r2SCAN meta-GGA predicts that P3 Ru4 Y1 (space group P4/mmm) has an electrons per atom (filled shells, Y 4d) of 2.1, a band centre from the Fermi level (filled shells, Y 4d) of -3.13 eV, an electrons per atom (filled shells, Ru 4d) of 7.4, a band centre from the Fermi level (filled shells, Ru 4d) of -2.66 eV, an electrons per atom (filled shells, P 3p) of 3.3 and a band centre from the Fermi level (filled shells, P 3p) of -5.25 eV.

r2SCAN meta-GGA gives Hf4Zr3In (space group Immm) a states at the Fermi level per eV per atom of its element (Hf 5d) of 0.84, a states at the Fermi level per eV per atom of its element (Zr 4d) of 1.02, a states at the Fermi level per eV per atom of its element (In 5s) of 0.026 and a states at the Fermi level per eV per atom of its element (In 5p) of 0.33.